First-principles data

[r2SCAN+rVV10] intermetallic VZn6 (Fm-3m, No. 225): shear modulus = 44 GPa, elastic modulus = 114 GPa
[optB86b-vdW] ZrW2O8 (P-3m1): ρ = 5.49 g/cm^3, ΔE vs. competing phases = 73 meV atom⁻¹; vs experiment: ZrW2O8 (cubic, P213): density = 5210 kg/m³